hexagonal Hf(10-11)/orthorhombic BiNbO4(010) interface by r2SCAN+rVV10 with HSE06 band edges (remark: this method failed a lab check: a barrier's change between two metals on one substrate) => barrier height Φ_Bn 0.340 eV, barrier height Φ_Bp 3.80 eV
face-centered cubic Au(100)/monoclinic SrAl4O7(100) interface by r2SCAN+rVV10 with HSE06 band edges (remark: this method failed a lab check: a barrier's change between two metals on one substrate) => barrier height Φ_Bn 2.94 eV, barrier height Φ_Bp 2.65 eV
Au(111) on VN(001) by r2SCAN+rVV10 => reversible work per unit area to separate the interface into two free surfaces 1.48 J/m^2, work of adhesion W_ad (at most 2γ_metal) 1.48 J/m^2, contact angle 78.1 degrees, equilibrium interface separation d_eq 2.49 angstrom
TaN(10-10) (P-62m) on monoclinic NbAs2(10-1) by r2SCAN+rVV10 => work per unit area to separate the interface into two free surfaces 2.20 J/m^2, shortest interfacial contact distance 2.52 angstrom
hexagonal AlN(10-10) on cubic NaF(100) by r2SCAN+rVV10 => work per unit area to separate the interface into two free surfaces 1.12 J/m^2, shortest interfacial contact distance 1.85 angstrom, interface dipole 3.20 eV
Na(110) on Ta2C(01−11) (anti-CdI2 structure) by r2SCAN+rVV10 => reversible work per unit area to separate the interface into two free surfaces 1.18 J/m^2, work of adhesion W_ad (at most 2γ_metal) 0.526 J/m^2, contact angle 0 degrees, equilibrium interface separation d_eq 2.67 angstrom
Fm-3m TiN(100) on P4/nmm LaOCl(001) by r2SCAN+rVV10 with HSE06 band edges (remark: this method failed a lab check: a barrier's change between two metals on one substrate) => barrier height Φ_Bn 0.474 eV, barrier height Φ_Bp 5.13 eV
cubic ScSb(100) on cubic GaN(110) by r2SCAN+rVV10 (remark: this method failed a lab check: work of separation) => work per unit area to separate the interface into two free surfaces 1.08 J/m^2
vertical MoS2/MoSTe heterostructure of monolayers by HSE06 with r2SCAN's spin-orbit shift => computed E_g(bottom layer) 1.49 eV, computed E_g(top layer) 2.07 eV
monoclinic Ca3Al2As4 (space group C2/c, no. 15) by r2SCAN+rVV10 => total magnetic moment per atom 0.00 Bohr magnetons per atom
orthorhombic WRh (space group Pmma, no. 51) by r2SCAN => heat of formation -0.14 eV per atom
cubic AgCl(111) on trigonal MgBr2(0001) by r2SCAN+rVV10 => work per unit area to separate the interface into two free surfaces 0.223 J/m^2, shortest interfacial contact distance 3.47 angstrom, interface dipole 0.448 eV
interface of In0.125Ga0.875N with In0.3125Al0.6875N, coherently strained to (0001)-oriented In0.3125Al0.6875N by HSE06 with spin–orbit coupling => conduction band offset E_c(second layer) − E_c(first layer) 0.221 eV, computed E_g(first layer) 2.67 eV, computed E_g(second layer) 2.95 eV
La3Cu4Si4 (space group Immm) by r2SCAN => bulk modulus B_0 97 GPa
monoclinic Ca2CdAs2 (space group Cm, no. 8) by HSE06 with spin-orbit coupling where it matters, at 300 K => valence-band DOS effective mass m_d* from HSE06 0.36 m0
interface of Al0.1875Ga0.8125N with In0.0625Al0.25Ga0.6875N, coherently strained to (10−10)-oriented Al0.1875Ga0.8125N by HSE06 with spin–orbit coupling => conduction band offset E_c(second layer) − E_c(first layer) -0.100 eV, computed E_g(first layer) 3.62 eV, computed E_g(second layer) 3.54 eV